Relaxed structures from a DFT study of Zr on Au's site at the 1/2⟨110⟩ edge dislocation in Au (Fm-3m)

They can include metastable forms and reference structures, such as a clean host or a free molecule. Learned potentials proposed many of the starting structures, and made any amorphous part.

The defect in the perfect supercell (Au287Zr), relaxed in PBEsol with the first 48 atoms held:
288
Lattice="23.0967 0 0 11.5484 21.2157 0 0 0 10.0012" pbc="T T T"
Au 5.774 7.072 0
Au 8.661 7.072 0
Au 11.548 7.072 0
Au 14.436 7.072 0
Au 10.105 2.357 0.833
Au 18.766 9.429 0.833
Au 21.653 9.429 0.833
Au 24.54 9.429 0.833
Au 21.653 16.501 0.833
Au 8.661 4.715 1.667
Au 11.548 4.715 1.667
Au 20.21 11.787 1.667
Au 23.097 11.787 1.667
Au 10.105 0 2.5
Au 7.218 7.072 2.5
Au 10.105 7.072 2.5
Au 12.992 7.072 2.5
Au 21.653 14.144 2.5
Au 17.323 9.429 3.334
Au 20.21 9.429 3.334
Au 23.097 9.429 3.334
Au 25.984 9.429 3.334
Au 10.105 4.715 4.167
Au 21.653 11.787 4.167
Au 5.774 7.072 5.001
Au 8.661 7.072 5.001
Au 11.548 7.072 5.001
Au 14.436 7.072 5.001
Au 10.105 2.357 5.834
Au 18.766 9.429 5.834
Au 21.653 9.429 5.834
Au 24.54 9.429 5.834
Au 21.653 16.501 5.834
Au 8.661 4.715 6.668
Au 11.548 4.715 6.668
Au 20.21 11.787 6.668
Au 23.097 11.787 6.668
Au 10.105 0 7.501
Au 7.218 7.072 7.501
Au 10.105 7.072 7.501
Au 12.992 7.072 7.501
Au 21.653 14.144 7.501
Au 17.323 9.429 8.334
Au 20.21 9.429 8.334
Au 23.097 9.429 8.334
Au 25.984 9.429 8.334
Au 10.105 4.715 9.168
Au 21.653 11.787 9.168
Au 0 0 0.003
Au 2.892 0.002 0.003
Au 8.663 0.002 0
Au 11.549 0.001 0.001
Au 14.434 0 0.002
Au 17.32 0 0.004
Au 25.983 7.072 -0.001
Au 8.663 14.142 0.004
Au 11.548 14.145 0.003
Au 17.325 14.144 0.001
Au 20.211 14.143 0
Au 23.098 14.143 0.001
Au 25.983 14.143 0
Au 31.761 21.212 0.004
Au 1.453 2.371 0.839
Au 4.334 2.359 0.835
Au 7.219 2.358 0.834
Au 12.992 2.357 0.835
Au 15.876 2.358 0.836
Au 18.758 2.37 0.838
Au 21.653 2.362 0.832
Au 7.218 9.43 0.834
Au 10.106 9.428 0.836
Au 12.992 9.43 0.834
Au 15.881 9.427 0.834
Au 27.427 9.429 0.834
Au 10.102 16.504 0.826
Au 13.005 16.493 0.837
Au 15.882 16.501 0.831
Au 18.769 16.501 0.833
Au 24.539 16.5 0.834
Au 27.425 16.502 0.833
Au 30.301 16.491 0.837
Au 2.895 4.726 1.671
Au 5.775 4.714 1.668
Au 14.434 4.714 1.668
Au 17.315 4.725 1.671
Au 20.208 4.717 1.666
Au 23.097 4.716 1.666
Au 8.663 11.786 1.67
Au 11.55 11.787 1.671
Au 14.438 11.786 1.667
Au 17.323 11.787 1.666
Au 25.984 11.787 1.666
Au 28.872 11.786 1.667
Au 11.546 18.859 1.662
Au 14.445 18.859 1.655
Au 17.328 18.859 1.671
Au 20.211 18.859 1.668
Au 23.096 18.858 1.667
Au 25.98 18.859 1.672
Au 28.863 18.859 1.656
Au 31.764 18.856 1.661
Au 1.448 0 2.502
Au 4.336 0.002 2.501
Au 7.22 0.002 2.501
Au 12.992 0.001 2.502
Au 15.877 0.002 2.502
Au 18.766 -0.001 2.501
Au 21.654 0.011 2.514
Au 4.335 7.077 2.502
Au 15.875 7.076 2.503
Au 18.765 7.073 2.5
Au 21.652 7.077 2.496
Au 24.54 7.074 2.499
Au 10.105 14.134 2.513
Au 12.992 14.143 2.503
Au 15.879 14.146 2.499
Au 18.767 14.144 2.499
Au 24.541 14.144 2.5
Au 27.429 14.145 2.499
Au 30.316 14.142 2.503
Au 2.89 2.359 3.335
Au 5.776 2.358 3.336
Au 8.662 2.359 3.334
Au 11.548 2.358 3.334
Au 14.435 2.358 3.337
Au 17.322 2.357 3.334
Au 20.208 2.361 3.332
Au 23.098 2.359 3.331
Au 5.776 9.432 3.335
Au 8.661 9.428 3.334
Au 11.55 9.427 3.335
Au 14.435 9.431 3.335
Au 11.55 16.503 3.329
Au 14.437 16.503 3.335
Au 17.324 16.501 3.331
Au 20.211 16.5 3.335
Au 23.096 16.5 3.334
Au 25.983 16.501 3.333
Au 28.869 16.504 3.337
Au 31.757 16.502 3.332
Au 4.332 4.714 4.17
Au 7.219 4.716 4.169
Au 12.992 4.716 4.168
Au 15.878 4.713 4.17
Au 18.765 4.715 4.167
Au 21.653 4.726 4.16
Au 24.54 4.715 4.165
Au 7.22 11.786 4.169
Au 10.107 11.775 4.176
Au 12.994 11.785 4.169
Au 15.88 11.788 4.165
Au 18.767 11.786 4.166
Au 24.54 11.786 4.166
Au 27.427 11.787 4.165
Au 13.007 18.859 4.167
Au 15.881 18.858 4.167
Au 18.769 18.858 4.167
Au 21.653 18.858 4.167
Au 24.537 18.858 4.167
Au 27.425 18.859 4.169
Au 30.298 18.859 4.168
Au 33.201 18.858 4.168
Au 0.001 0 5.003
Au 2.889 -0.002 4.999
Au 5.775 0 5.002
Au 8.662 0.002 5
Au 11.548 0.001 4.999
Au 14.434 0.001 5.003
Au 17.321 -0.001 5.001
Au 17.324 7.069 5
Au 20.209 7.072 5
Au 23.098 7.073 5.001
Au 25.983 7.069 5
Au 8.661 14.142 5.004
Au 11.551 14.14 5.004
Au 14.437 14.145 5.001
Au 17.323 14.144 4.999
Au 20.21 14.143 5.001
Au 23.096 14.142 5
Au 25.982 14.143 4.999
Au 28.868 14.142 5
Au 31.757 21.213 5.005
Au 1.443 2.36 5.832
Au 4.33 2.356 5.836
Au 7.218 2.357 5.835
Au 12.992 2.358 5.835
Au 15.88 2.357 5.837
Au 18.767 2.358 5.832
Au 21.653 2.367 5.822
Au 7.219 9.428 5.835
Au 10.107 9.424 5.839
Au 12.993 9.427 5.836
Au 15.883 9.425 5.832
Au 27.424 9.424 5.832
Au 10.105 16.491 5.822
Au 12.992 16.503 5.835
Au 15.881 16.5 5.834
Au 18.766 16.5 5.832
Au 24.539 16.499 5.833
Au 27.423 16.499 5.835
Au 30.311 16.5 5.833
Au 2.888 4.715 6.668
Au 5.774 4.714 6.669
Au 14.435 4.715 6.669
Au 17.322 4.715 6.669
Au 20.21 4.715 6.665
Au 23.096 4.714 6.665
Au 8.662 11.785 6.67
Au 11.551 11.785 6.671
Au 14.444 11.776 6.665
Au 17.324 11.787 6.666
Au 25.983 11.787 6.667
Au 28.864 11.776 6.664
Au 11.541 18.861 6.673
Au 14.443 18.858 6.679
Au 17.326 18.858 6.663
Au 20.211 18.859 6.668
Au 23.096 18.858 6.667
Au 25.979 18.858 6.664
Au 28.862 18.858 6.68
Au 31.759 18.858 6.674
Au 1.455 0.01 7.498
Au 4.333 0 7.503
Au 7.22 0 7.501
Au 12.989 0.001 7.502
Au 15.876 0.001 7.503
Au 18.753 0.01 7.499
Au 21.654 -0.001 7.508
Au 4.332 7.073 7.502
Au 15.878 7.073 7.501
Au 18.766 7.071 7.5
Au 21.653 7.073 7.499
Au 24.54 7.071 7.5
Au 10.105 14.14 7.506
Au 13 14.132 7.498
Au 15.882 14.143 7.5
Au 18.766 14.145 7.5
Au 24.539 14.143 7.5
Au 27.425 14.142 7.5
Au 30.306 14.13 7.497
Au 2.888 2.361 8.338
Au 5.774 2.358 8.335
Au 8.661 2.358 8.335
Au 11.547 2.358 8.334
Au 14.433 2.357 8.334
Au 17.321 2.36 8.338
Au 20.21 2.358 8.334
Au 23.095 2.36 8.333
Au 5.776 9.43 8.335
Au 8.662 9.429 8.336
Au 11.55 9.429 8.337
Au 14.436 9.43 8.337
Au 11.543 16.508 8.334
Au 14.438 16.501 8.331
Au 17.325 16.502 8.333
Au 20.21 16.5 8.333
Au 23.096 16.499 8.334
Au 25.98 16.5 8.336
Au 28.867 16.499 8.332
Au 31.759 16.503 8.333
Au 4.332 4.717 9.169
Au 7.218 4.715 9.168
Au 12.991 4.715 9.168
Au 15.877 4.715 9.169
Au 18.766 4.713 9.167
Au 21.653 4.718 9.166
Au 24.54 4.715 9.168
Au 7.219 11.787 9.169
Au 10.106 11.783 9.172
Au 12.993 11.788 9.17
Au 15.882 11.785 9.167
Au 18.767 11.787 9.168
Au 24.54 11.786 9.168
Au 27.426 11.784 9.168
Au 12.984 18.86 9.171
Au 15.902 18.858 9.168
Au 18.777 18.859 9.167
Au 21.654 18.858 9.168
Au 24.53 18.858 9.169
Au 27.404 18.859 9.167
Au 30.318 18.858 9.166
Zr 33.199 18.859 9.17
Au 5.778 0.001 10
Au 17.323 7.071 10
Au 20.209 7.072 10
Au 23.097 7.072 10
Au 14.438 14.141 9.998
Au 28.87 14.141 9.999
